Within r²SCAN+U, Mo2FeFrO8 (P-3) is found to have an energy above hull of 0.0 meV/atom, a density of 4.36 g/cm³ and a formation energy with spin-orbit coupling of -1.983 eV/atom.